Be2(NH3)B2N2F4 (space group P1), carriers: holes | HSE06 with spin-orbit coupling where it matters, averaged at 300 K, over all directions | average effective mass of holes with the HSE06 hybrid functional 0.95 m_0
HgIn2O4 (space group Fd-3m), carriers: holes | HSE06 with spin-orbit coupling where it matters, averaged at 300 K, over all directions | average effective mass of holes with the HSE06 hybrid functional 4.57 m_0
BeGeP2 (space group Pmc21) | HSE06 with spin-orbit coupling where it matters, averaged at 300 K, over all directions | average effective mass of holes with the HSE06 hybrid functional 0.43 m_0
Rh2O3(II), carriers: holes | HSE06 with spin-orbit coupling where it matters, averaged at 300 K, over all directions | average effective mass of holes with the HSE06 hybrid functional 2.93 m_0
ZrSe2S (space group P21/m), carriers: both | HSE06 with spin-orbit coupling where it matters, averaged at 300 K | average effective mass of holes with the HSE06 hybrid functional 1.66 m_0
cubic PbF2 | HSE06 with spin-orbit coupling where it matters, averaged at 300 K | average effective mass of holes with the HSE06 hybrid functional 3.85 m_0
LiInGaAsS2 (space group Imm2) | HSE06 with spin-orbit coupling where it matters, averaged at 300 K, over all directions | average effective mass of holes with the HSE06 hybrid functional 0.53 m_0
PdPtSe2 (space group Pmmm), carriers: both | HSE06 with spin-orbit coupling where it matters, averaged at 300 K, over all directions | average effective mass of holes with the HSE06 hybrid functional 0.50 m_0